First-principles data

When an Al_Si center in HfSiC2 (space group R3m) (substitution level 1/7) is calculated with WC (remark: doubtful: it includes the strain energy of another functional's geometry), the energy of substitution is 0.77 eV.

When a Mg_Li center (next to 8 Li) in Li3Au intermetallic (space group Fm-3m) (substitution level 1/24) is calculated with DFT (LDA) (remark: doubtful: it includes the strain energy of another functional's geometry), the energy of substitution is -0.11 eV.